Computed values

[PBEsol] Pt, (111) thin film, roughly 9 Å in thickness, outermost Pt sites occupied by Ni: mean nearest-neighbor separation = 2.544 Å, vertical height h between the lowest and highest atoms = 6.278 Å, substituent–host NN distance in the slab = 2.544 Å
[r2SCAN] Rb2PtTe2 (Immm), (100) surface, 4.0 Å film: mean nearest-neighbor separation = 2.859 Å, film thickness measured between the outermost atomic centers = 2.554 Å, shortest nearest-neighbor distance = 2.488 Å
[rVV10] TaSe2 (Cmce), free-standing 2D crystal, number of layers: 2: mean nearest-neighbor separation = 2.633 Å, vertical height h between the lowest and highest atoms = 9.949 Å, average spacing between neighboring layers = 6.562 Å
[PBEsol] UPt (Cmcm), (001) surface, 4.0 Å thick film: mean nearest-neighbor separation = 2.591 Å, film thickness measured between the outermost atomic centers = 1.884 Å, shortest nearest-neighbor distance = 2.591 Å
[r2SCAN] YNiP2 (I-4m2), (100) surface, 3.8 Å film: mean nearest-neighbor separation = 2.343 Å, film thickness measured between the outermost atomic centers = 2.277 Å, shortest nearest-neighbor distance = 2.200 Å
[r2SCAN] D019 WIr3, (10-11) surface, 9.7 Å thick film: mean nearest-neighbor separation = 2.631 Å, film thickness measured between the outermost atomic centers = 8.875 Å, shortest nearest-neighbor distance = 2.588 Å
[HSE06] KMoPO5Cl (P4/nmm), (100) surface, 9.7 Å film: mean nearest-neighbor separation = 1.791 Å, film thickness measured between the outermost atomic centers = 8.891 Å, shortest nearest-neighbor distance = 1.479 Å
[PBEsol] AgCu3, (110) thin film, slab thickness ca. 8 Å, Miller indices {100} in the underlying cubic lattice, Pt substitution at the outermost Ag positions: mean nearest-neighbor separation = 2.496 Å, vertical height h between the lowest and highest atoms = 5.677 Å, substituent–host NN distance in the slab = 2.650 Å
[r2SCAN] V3SiC (Cmcm), (110) surface, 5.8 Å thick film: mean nearest-neighbor separation = 2.034 Å, film thickness measured between the outermost atomic centers = 4.977 Å, shortest nearest-neighbor distance = 1.897 Å
[r2SCAN] TaZn3 (P6_3/mmc), (10-11) surface, 9.4 Å thick film: mean nearest-neighbor separation = 2.612 Å, film thickness measured between the outermost atomic centers = 8.845 Å, shortest nearest-neighbor distance = 2.499 Å
[HSE06] NaO2Cl (C2/c), (100) surface, 8.7 Å thick film: mean nearest-neighbor separation = 1.757 Å, film thickness measured between the outermost atomic centers = 7.232 Å, shortest nearest-neighbor distance = 1.550 Å
[PBEsol] W3GeSi5, (110) thin film, roughly 9 Å in thickness, outermost Ge sites occupied by Pd: mean nearest-neighbor separation = 2.535 Å, vertical height h between the lowest and highest atoms = 7.505 Å, substituent–host NN distance in the slab = 2.599 Å
[r²SCAN+D3(BJ)] Ta2W2MoS10 (Cm), free-standing 2D crystal, number of layers: 2: mean nearest-neighbor separation = 2.419 Å, vertical height h between the lowest and highest atoms = 9.279 Å, average spacing between neighboring layers = 6.111 Å
[r²SCAN+D3(BJ)] Ag2BrCl3 (Pm), free-standing 2D crystal, 1 layer thick: mean nearest-neighbor separation = 2.480 Å, vertical height h between the lowest and highest atoms = 3.117 Å, lattice parameter along the a axis = 3.557 Å, b-axis lattice constant = 7.242 Å
[r2SCAN] TiMoSn (I4/mmm), (110) surface, 4.4 Å thick film: mean nearest-neighbor separation = 2.679 Å, film thickness measured between the outermost atomic centers = 2.258 Å, shortest nearest-neighbor distance = 2.503 Å
[r2SCAN] Ca3SiO4Br2 (P-1), (010) surface, 14.6 Å film: mean nearest-neighbor separation = 2.091 Å, film thickness measured between the outermost atomic centers = 14.08 Å, shortest nearest-neighbor distance = 1.611 Å